DFT results

With HSE06, we obtain for a pair made of Li at the Al position and C at the N position (Li_Al–C_N) in wurtzite AlN in P63mc, #186 (charge 0, spin 1/2, about Cs symmetry, nucleus: N with 4 Al at 1.88 to 1.92 Å, 3.3 Å from the atom with the most spin, mean of 2 alike) (remark: this charge is never the stable one; the sign means little, as η is near 1) a quadrupole coupling eQVzz/h of ¹⁴N of -0.51 MHz and a field-gradient asymmetry η of 0.99.